Zr2NiP2 in #194 was studied in r2SCAN, where its room-temperature resistivity equals 31.0 μΩ·cm.
Within r2SCAN+rVV10, Nd3Te4 in I-43d is found to have a neodymium phonon band centre of 80 cm-1 and a tellurium phonon band centre of 100 cm-1.
Within r2SCAN with spin–orbit coupling, LaTeF in #194 (remark: The undoped crystal's own electrons and holes change the coefficient by 10 μV/K or more up to 10¹⁸ per cm³ at 900 K, and the second set's often at heavier doping and lower temperature too. Those values hang on the gap, and on giving electrons and holes the same relaxation time. r2SCAN usually makes a gap too narrow. HSE06 gives these bands a gap of 1.36 eV) is found to have an intrinsic carrier concentration at 600 K of 1.3e+15 cm^-3 and an intrinsic carrier concentration at 900 K of 7.1e+16 cm^-3.
Within r2SCAN+U, BaCaFeF7 in #13 (at 300 K) is found to have a frequency at 50% cumulative lattice thermal conductivity for 100 nm grains of 49 cm-1 and a frequency at 90% cumulative lattice thermal conductivity for 100 nm grains of 290 cm-1.